r2SCAN + spin-orbit coupling + Boltzmann transport with a constant mean free path run on Heusler InAu2Y (Fm-3m), structure optimized with r2SCAN (remark: the same calculation in r2SCAN missed its lab check; the mean Hall coefficient's sign depends on the scattering that is assumed) finished: ordinary RH at 295 K (low-field limit, negative if electron-like) = -0.516 ×10⁻¹⁰ m³/C
r2SCAN+rVV10 run on Al(111)/wz-Al0.67Sc0.33N(0001)/Al(111) heterostructure under short-circuit conditions, 8 cation planes thick, ordered alloy with zigzag chains of the rarer cation, fcc Al strained to fit the film, abrupt single-domain model, with 1 N removed and 1 O added for each outermost cation at its top interface, polarized toward the top interface, planes counted from the interface that the polarization points away from (remark: not checked against measurements; an electrode reconstructed) finished: layer-resolved density of states at EF for cation layer 1 = 0.027 per eV per cation, layer-resolved density of states at EF for cation layer 2 = 0.0040 per eV per cation, layer-resolved density of states at EF for cation layer 3 = 0.0012 per eV per cation, layer-resolved density of states at EF for cation layer 4 = 0.0013 per eV per cation, layer-resolved density of states at EF for cation layer 5 = 0.0027 per eV per cation, layer-resolved density of states at EF for cation layer 6 = 0.0058 per eV per cation
rev-vdW-DF2 run on reaction Ti(CH3NCH2)(N(CH3)2)* → Ti(N(CH3)2)* + CH3NCH2* on Al-terminated γ-TiAl(110) (remark: this method missed its lab check) finished: forward activation barrier from the adsorbed reactant = 1.75 eV
HSE06-D3(BJ)//r2SCAN+rVV10 run on amorphous-phase SiO2, θ(F) = 4.1 nm⁻², reaction Si* + F* + HNMe2(g) → Si(NMe2)* + HF(g) at a top Si atom (originally bonded to 3 O and 1 F), surface unit cell of 1.45 nm² (remark: not checked against measurements; a state may be metastable; one patch of a glass that a learned potential made) finished: reaction energy ΔE for taking up the ligand = 0.64 eV
CCSD(T)//ωB97X-D3(BJ) run on the gas-phase dissociative ionization e⁻ + Si(vinyl)Cl2 → Si(vinyl)Cl + Cl⁺ + 2 e⁻ (remark: not checked against measurements) finished: minimum energy thermochemically required for the reaction at 0 K = 16.07 eV
r2SCAN+rVV10//rev-vdW-DF2 run on Al(acac)Cl adsorbed on Al/Co-terminated CoAl(110), acac: acetylacetonate (remark: the same calculation in rev-vdW-DF2 missed its lab check; the program warned about an electronic state; the slab's lower magnetic state isn't used) finished: formation energy relative to Al(s), CH4(g), H2O(g), HCl(g) and H2(g) = 0.66 eV
r2SCAN+rVV10//rev-vdW-DF2 run on elementary step *WF6 + *BH2 → *WF5 + *BH2F on the W(110) surface (remark: the same calculation in rev-vdW-DF2 missed its lab check; an adsorbed state has a lower form, perhaps behind a barrier; the path may rise further; only an estimate, as no saddle converged; further bonds break past the saddle) finished: ΔE‡ from the separately adsorbed reactants = 0.44 eV
optB88-vdW//r2SCAN+rVV10 run on pristine Ru(0001), (cyclopentadienyl)trimethoxohafnium adsorbed, 1.01 nm² surface unit cell (remark: not checked against measurements) finished: adsorption energy for molecular (undissociated) adsorption, negative if favorable = -2.47 eV
HSE06 on r2SCAN+rVV10 geometries run on polar o-phase (Pca21) ZrO2 (001) film with 2 layers of metal ions and vacuum on both sides, polar c axis, OH⁻ groups added to the positive face and H⁺ ions to the negative face, 1 of each per 27 Å² surface cell (remark: this method missed its lab check; it may have no barrier to the lower form; sensitive to the arrangement of H; only metastable; the k-mesh can miss a band edge) finished: IP (bulk VBM, P⁺ surface) = 7.65 eV, bulk-referenced IP on the negative side of the polarization = 7.38 eV
DFT (PBEsol) run on ZrO2:Ge (Pca2₁, Ge on 6.25% of cation sites), film orientation (001), biaxial strain +2%, one Zr30Ge2O64 SQS, switching path: uniform, polar ↔ spacer layer swap (remark: not checked against measurements) finished: ferroelectric switching barrier = 1.1 meV per formula unit, ΔE(reversed − initial), same dopant site occupancy = 0.0 meV per formula unit, Ps = ΔP/2 along the c axis = 36.2 μC/cm²
rev-vdW-DF2 run on the reaction MoO(OH)Cl2* → MoOCl2* + OH* on Mo(321) (remark: further bonds break past the saddle) finished: breaking Mo-O bond distance at the TS = 2.51 Å, modulus of the imaginary harmonic frequency of the transition structure on a rigid slab = 190 1/cm, q_ads(TS), net Bader charge = -1.99 e, ZPE correction to the forward barrier = -0.03 eV
optB88-vdW//r2SCAN+rVV10 run on H/Si(110) (1 H on each first-layer Si), reaction BuSH → SBu* + H* (by S-H scission, opening one of the surface's Si-Si bonds; BuSH = butanethiol), 1.25 nm² surface unit cell (remark: not checked against measurements) finished: E(adsorbed products) − E(separated reactants) = -0.43 eV
r2SCAN meta-GGA run on amorphous oxide with a metal composition of In:Ga:Zn = 1:3:6, O atom (bonded to 1 In, 1 Ga and 1 Zn; 1.67 Å from the defect) at interstitial H (charge -1; as a hydroxyl; nearest metals Ga at 2.4 Å, Zn at 2.6 Å, In at 2.7 Å, In at 2.7 Å and Zn at 3.0 Å) (remark: such values missed their lab check; a learned potential made the glass; metals trap two of the electrons, and in HSE06 such forms are almost never as stable as charge +1) finished: electric quadrupole coupling constant C_Q of the O-17 nucleus = -4.68 MHz, quadrupole asymmetry parameter η = 0.63
transition-state theory on rev-vdW-DF2//r2SCAN+rVV10 run on amorphous Si3N4 with 4.3 NH2 and 4.3 NH per nm², CF3COOH adsorbed, 1.16 nm² cell (remark: not checked against measurements; one patch of a glass that a learned potential made; the slab has a lower form) finished: Arrhenius Ea for molecular desorption at 250 °C = 0.79 eV, log10[k_des,mol (s⁻¹)] at 150 °C = 8.0, log10[k_des,mol (s⁻¹)] at 250 °C = 9.8, log10[k_des,mol (s⁻¹)] at 350 °C = 11.0, log10[k_des,mol (s⁻¹)] at 450 °C = 11.9
HSE06 hybrid DFT run on bixbyite In2O3 (Ia-3), Sn on In's site next to a vacancy of In, charge -1, spin 1/2, on the In site with 6 O at a mean 2.18 Å and the In site with 6 O at a mean 2.19 Å, about C1 symmetry, nucleus: In with 6 O at 2.08 to 2.28 Å, 2.28 Å from the atom with the most spin (remark: this charge is never the stable one; the isotropic part lacks core polarization) finished: principal ¹¹⁵In hyperfine coupling constant of smallest magnitude = -118 MHz, A(¹¹⁵In) principal value (second largest in magnitude) = -119 MHz, principal ¹¹⁵In hyperfine coupling constant of largest magnitude = -122 MHz
transition-state theory on r2SCAN+rVV10 run on amorphous MoO3 with an OH density of 4.1 nm⁻², as a model of native Mo oxide, reaction butanal → C4H7O* + H* (as an enolate), cell footprint 1.46 nm², gas pressure set to 10 Pa (remark: this method missed its lab check on sticking probabilities; a by-product's leaving isn't counted; one patch of a glass that a learned potential made; the product can fall back, so it assumes a further step that takes 1 s; with estimated vibrations) finished: common logarithm of the net per-site reaction rate in s⁻¹ at 150 °C, competition from other reactions ignored = -9.3, common logarithm of the net per-site reaction rate in s⁻¹ at 250 °C, competition from other reactions ignored = -10.3, common logarithm of the net per-site reaction rate in s⁻¹ at 350 °C, competition from other reactions ignored = -11.0, common logarithm of the net per-site reaction rate in s⁻¹ at 450 °C, competition from other reactions ignored = -11.5
r2SCAN meta-GGA run on a-InGaZnO4 (cooling rate 3 K/ps), In atom (with a share of the trapped electrons; neighbours O at 2.16, 2.30, 2.33 and 2.42 Å; nearest metal Zn at 2.66 Å; 3.46 Å from the defect) at interstitial H (charge -1; as a hydroxyl; nearest metals Zn at 2.3 Å, Zn at 2.6 Å, Zn at 2.6 Å, In at 2.7 Å and Zn at 2.9 Å) (remark: a learned potential made the glass; metals trap two of the electrons, and in HSE06 such forms are almost never as stable as charge +1; includes a lasting rearrangement of the glass) finished: sphere-projected s population difference for the same atom (defective minus defect-free) = 0.20
PBE0-D3(BJ)//ωB97X-D3(BJ) run on the gas-phase dissociative ionization e⁻ + PCl2(OtBu) → PCl(OtBu) + Cl⁺ + 2 e⁻ (remark: not checked against measurements) finished: minimum energy thermochemically required for the reaction at 0 K = 16.41 eV
CCSD(T)//ωB97X-D3(BJ) run on gaseous HfEt(NMe2), name: (dimethylamido)(ethyl)hafnium (remark: not checked against measurements; more diffuse functions might bind the anion more) finished: vertical detachment energy of the anion = 0.19 eV
DD-r2SCAN run on 4H-SiC, point defect Rh(i), spin-polarized, total moment 1 μB at charge state +2 and 2 μB at charge state +1 (remark: the spin is unsure; such values missed their lab check) finished: full width at half maximum of the emission band at 0 K for electron capture at charge +2 = 0.37 eV
B2GP-PLYP-D3(BJ)//ωB97X-D3(BJ) run on InHBr⁻ formation by electron attachment to gas-phase InH2Br with loss of a neutral hydrogen atom (remark: not checked against measurements) finished: minimum energy thermochemically required for the reaction at 0 K = 0.57 eV
harmonic transition-state theory on optB88-vdW//rev-vdW-DF2 run on OH* → H* + O* step on silicon-terminated C54-TiSi2(111) (remark: the same calculation in rev-vdW-DF2 missed its lab check on barriers) finished: decadic logarithm of the forward rate coefficient in s⁻¹ at 200 °C = 7.0, decadic logarithm of the forward rate coefficient in s⁻¹ at 300 °C = 8.0, decadic logarithm of the forward rate coefficient in s⁻¹ at 400 °C = 8.8, log10 of the reverse rate constant in s⁻¹ at 300 °C, per site at unit coverages = 2.3
r2SCAN-D4//rev-vdW-DF2 run on solid Au(PF3)Cl, molecular crystal, space group Pnma, 4 formula units per primitive cell (remark: the same calculation in rev-vdW-DF2 missed its lab check on differences between like compounds) finished: electronic energy change on sublimation (no vibrational terms) = 89.0 kJ/mol, heat of sublimation at 298 K = 84.2 kJ/mol, D4 London dispersion contribution to the sublimation energy (no vibrations) = 32.5 kJ/mol
rev-vdW-DF2 run on CH2NCH adsorbed on δ-Ni2Si(100) (b < a < c setting) with Ni termination (remark: this method missed its lab check) finished: formation energy relative to CH4(g), NH3(g) and H2(g) = 2.89 eV
r2SCAN meta-GGA run on Ag at the Σ5 (210)[001] symmetric tilt grain boundary in fcc Cu, most stable site, one solute atom per 0.86 nm² finished: smallest Ag-Cu spacing around the Ag solute = 2.67 Å, Ag solute charge from Bader analysis = -0.11 e, Voronoi cell volume of the Ag solute = 14.2 Å3
r2SCAN meta-GGA run on zinc blende GaAs, point defect Cu(i), defect charge of +1 finished: Cu–As distance to the 3 nearest As neighbors = 2.41 Å, Cu–Ga distance to the 3 nearest Ga neighbors = 2.52 Å
HSE06 hybrid DFT run on monoclinic HfO2 (P21/c), Pd on Hf's site, net spin 0 μB at charge -2 and 1 μB at charge -3 (remark: such barriers missed their lab check, and real ones can be far lower) finished: classical electron capture barrier at charge -2 from the configuration coordinate diagram = 0.00 eV, Marcus barrier for electron capture in charge state -2 = 0.00 eV
r2SCAN ΔSCF on r2SCAN+rVV10 geometries run on a-Al2O3 with OH coverage of 7.2 nm⁻², surface Al atom (bonded to 4 O, and to F of the adsorbate; 1.5 Å below the adsorbate-free surface's top heavy atom) beside reacted SF4 (split into F2OS (with O from the slab, with no bond to the surface), HF (with H from the slab, with no bond to the surface) and F (on Al)), adsorption density 0.90 nm⁻² (remark: its lab check passed, but had no case like this; one small patch, and a learned potential made the glass; the surface is metastable, as it has a lower form; other products may be lower) finished: EB(Al 2p3/2) − EB(substrate Al 2p3/2) = 0.63 eV, Al 2p3/2 initial-state shift vs. the substrate line = 0.18 eV, core-hole screening contribution to the Al 2p3/2 BE shift relative to the substrate signal = 0.45 eV
r2SCAN-D4/SMD//B3LYP-D4 run on Sc-N bond breaking by HF2⁻(aq) in ScN modeled as a Sc(OH)2(H2O)-NHSc(OH)2(H2O) cluster, pathway with the entering group first bound to the metal, at 1 M etchant with 3 more explicit waters (remark: this method missed its lab check; the metal has fewer neighbors than in many solids, so may react far more easily than its film; the metal may hold too few waters; ωB97M-V's barriers on metals are below measured ones; forms with a further bridge, which can be much lower, were left out) finished: free energy of activation ΔG_act (25 °C, max. rise from reactants or any prior minimum) = 42.8 kJ/mol, log₁₀(k_TST/s⁻¹) per bond (25 °C, [etchant] = 1 M) = 5.3
r2SCAN meta-GGA run on wurtzite Al0.67Sc0.33N with Be on 18.8% of the cation sites and compensating vacancies on 6.25% of the N sites, stress-free, one quasi-random Al23Sc16Be9N45 cell, single domain (remark: not checked against measurements) finished: C11 = 253 GPa, C12 = 136 GPa, C13 = 116 GPa, C33 = 173 GPa, C44 = 99 GPa
LAK run on RhTi2 (I4/mmm) (remark: not checked against measurements) finished: product of bulk resistivity and electron mean free path for current along a, with constant mean free path = 13.2 ×10⁻¹⁶ Ω m², ρλ along the c axis at constant λ = 23.1 ×10⁻¹⁶ Ω m², direction-averaged ρ₀λ product (constant mean free path approximation) = 15.4 ×10⁻¹⁶ Ω m²
ωB97M-V//ωB97X-D3(BJ) run on gaseous FeCp2, name: bis(cyclopentadienyl)iron (remark: not checked against measurements; the ion is at best metastable) finished: AEA = -0.01 eV, vertical detachment energy of the anion = 0.77 eV